{"compound": "4H-SiC", "space_group": "P63mc", "system": "B on Si's site next to Mg on Si's site, 4H polytype, charge +1, spin 1, on the quasi-cubic site of Si and the quasi-cubic site of Si, about C1 symmetry, nucleus: C with 3 Si at 1.85 to 1.87 Å and 1 Mg at 2.15 Å, with the most spin", "method": "DD-PBE0 on HSE06 geometries", "A_iso(¹³C) [MHz]": 17.5, "anisotropic ¹³C HFC A_aniso (A∥ = A_iso + 2A_aniso) [MHz]": 21.2, "net spin within the atom's Voronoi cell [electrons]": 0.450}